SnSrO3 (space group No. 74) (-2% (100) biaxial strain) was studied in GGA-PBEsol, where its onset of strong absorption (10 per μm) equals 3.479 eV, its reflectance at 589 nm equals 14.04 %, its refractive index at 589 nm equals 2.198, its extinction coefficient at 589 nm equals 0.000, its refractive index at 193 nm equals 2.607 and its extinction coefficient at 193 nm equals 0.644. Within r²SCAN, ZnAg2C2O6 (space group P-3) (remark: doubtful: it includes the strain energy of another functional's geometry) is found to have a formation energy of -1.11 eV per atom.